Calculated properties

A slab model of the (11-20) surface of RbBS2 (around 8 angstroms thick, outermost rubidium swapped out for cesium) was studied in sX-LDA, where its computed smallest direct gap equals 3.302 eV.

A Bi atom occupying a Si lattice site (Bi_Si) in Co3Al3Si in R-3m (1 of 4 replaced) was studied in r2SCAN meta-GGA (remark: doubtful), where its substitution energy equals 2.89 eV.

The (101) surface of MgScNi in P4/mmm (9.1 Å film) was studied in vdW-DF2, where its density of states within about 0.2 eV of the Fermi level equals 0.814 states/eV per atom.

Sn substituting for Bi in Ca2AlBiO6 in P21/c (1 in 4) was studied in BEEF-vdW, where its net spin moment of the cell equals 0.987 μB and its largest spin moment on one atom equals 0.114 μB.

Within vdW-DF3-opt2, h-ditungsten trinitride is found to have a computed band gap of 0.00 eV.

A (001) film of ThN (about 13 Å thick, with Zr for the outermost Th) was studied in r2SCAN meta-GGA, where its work function equals 2.68 eV.

Ni6TiGe4 in P-6m2 was studied in MACE-MPA-0 (machine-learned potential), where its volume equals 13.0 Å³ per atom.

Within TM, a Hg atom occupying an In lattice site (Hg_In) in Cu2InAlTe4 in I-4 (1 of 5 replaced) (remark: doubtful: it includes the strain energy of another functional's geometry) is found to have a substitution energy of 0.65 eV.